DFT results

PBEsol on HSE06 geometries run on 4H-SiC, complex of a vanadium-for-Si substitution and a P-for-Si substitution, 4H polytype, charge +1, spin 1/2, on the quasi-cubic site of Si and the quasi-cubic site of Si, about C1 symmetry, nucleus: C with 3 Si at 1.87 to 1.89 Å and 1 V at 1.95 Å, 1.95 Å from the atom with the most spin finished: isotropic HFCC for ¹³C = -14.2 MHz, dipolar ¹³C hyperfine coupling constant T (A∥ = a_iso + 2T) = 0.65 MHz, spin density integrated over the atom's Voronoi cell = -0.007 electrons